First-principles data

[r2SCAN+rVV10] CsCl-type VTc (110)/hexagonal WSe2 (0001) interface: closest atomic contact across the interface = 2.48 Å, potential step due to the interface dipole = 0.849 eV
[r2SCAN+rVV10] face-centered cubic Au (100)/matlockite-type NdOCl (001) interface: closest atomic contact across the interface = 2.92 Å, potential step due to the interface dipole = 0.658 eV
[r2SCAN+rVV10] cubic YMg (111)/cubic SiC2N4 (111) interface: closest atomic contact across the interface = 2.22 Å
[r2SCAN+rVV10] hexagonal MgB2 (0001)/β-ZrMo2O8 (001) interface, fit 2: closest atomic contact across the interface = 1.93 Å, potential step due to the interface dipole = -0.686 eV